Computed values

β-Mg<sub>2</sub>V<sub>2</sub>O<sub>7</sub>, +1% [010] uniaxial strain by GGA-PBEsol (remark: doubtful) => hole mass (harmonic mean over directions) 2.497 m_e
K2Cd2STeSe in Cm, -0.75% biaxial strain in the (001) plane by GGA-PBEsol (remark: doubtful) => hole mass (harmonic mean over directions) 0.464 m_e
ordered K<sub>2</sub>PtTe<sub>1.5</sub>Se<sub>0.5</sub> in Cm by GGA-PBEsol => hole mass (harmonic mean over directions) 1.429 m_e
Bi2TeO6 in Cmce, at 9 GPa by r2SCAN+rVV10 => hole mass (harmonic mean over directions) 3.585 m_e, median energy of the optical transitions 7.588 eV